PtS4Sb2 [#2] was studied in r2SCAN+rVV10, where its magnetic moment equals 0.00 μ_B/atom.
lithium manganese selenide (LiMnSe2) [#162] was studied in DFT-r2SCAN, where its bulk modulus B_0 equals 61 GPa.